Calculated properties

When SrLa3SbSe4 (space group #146) is calculated with r²SCAN, the mass per unit volume is 5.87 g cm⁻³, the ΔE vs. competing phases is 63 meV per atom and the cohesive energy per atom is 5.03 eV per atom. We ran r²SCAN on BiCrBPTe6 (space group #1) and found that its mass per unit volume is 5.78 g cm⁻³, its ΔE vs. competing phases is 85 meV per atom and its cohesive energy per atom is 3.09 eV per atom. When PdGaS3 (space group Pbam) is calculated with r2SCAN+rVV10, the mass per unit volume is 4.34 g cm⁻³, the ΔE vs. competing phases is 79 meV per atom and the cohesive energy per atom is 3.87 eV per atom. We ran r²SCAN on Nb4Ge3 (space group #15) and found that its mass per unit volume is 8.37 g cm⁻³, its ΔE vs. competing phases is 25 meV per atom, its cohesive energy per atom is 5.83 eV per atom and its Fermi-level density of states is 0.57 per eV per atom. We ran r²SCAN on Co6PdPt (space group P4/mmm) and found that its mass per unit volume is 11.26 g cm⁻³, its ΔE vs. competing phases is 73 meV per atom, its cohesive energy per atom is 4.76 eV per atom and its Fermi-level density of states is 0.72 per eV per atom. When Bi4Te5 (space group #164) is calculated with r2SCAN+rVV10, the mass per unit volume is 7.77 g cm⁻³, the ΔE vs. competing phases is -1 meV per atom, the cohesive energy per atom is 2.77 eV per atom and the Fermi-level density of states is 0.01 per eV per atom. We ran r²SCAN on Ca3Ti3Cu4 (space group #59) and found that its mass per unit volume is 4.12 g cm⁻³, its ΔE vs. competing phases is 13 meV per atom, its cohesive energy per atom is 3.69 eV per atom and its Fermi-level density of states is 0.53 per eV per atom. We ran r2SCAN+rVV10 on Y2C3Sb (space group #166) and found that its mass per unit volume is 4.77 g cm⁻³, its ΔE vs. competing phases is 251 meV per atom, its cohesive energy per atom is 6.20 eV per atom and its Fermi-level density of states is 0.19 per eV per atom.